Re on Y's site in YAl3N4 [Cm] (an ordered alloy) was studied in DD-RSH-CAM, where its distance from the Re atom to its nearest neighbour, N (charge +4) equals 1.79 Å, its displacement of the Re atom from the lattice site (charge +4) equals 0.03 Å, its distance from the Re atom to its nearest neighbour, N (charge +3) equals 1.83 Å, its displacement of the Re atom from the lattice site (charge +3) equals 0.03 Å, its distance from the Re atom to its nearest neighbour, N (charge +2) equals 1.90 Å and its displacement of the Re atom from the lattice site (charge +2) equals 0.10 Å.